DFT results

Task: estimate the r2SCAN+rVV10 result for dichlorobis(cyclopentadienyl)hafnium adsorbed on clean (110) surface of tungsten (A = 1.13 nm² per cell) (remark: the adsorbed molecule has a nearly broken bond).
Answer: shortest distance from the molecule's C to the surface's W 2.22 Å, shortest distance from the molecule's Cl to the surface's W 2.51 Å, shortest distance from the molecule's Hf to the surface's W 3.09 Å, elongation of the molecule's most stretched Hf-C bond on adsorption 23 % and net Bader charge of the adsorbed molecule -1.36 e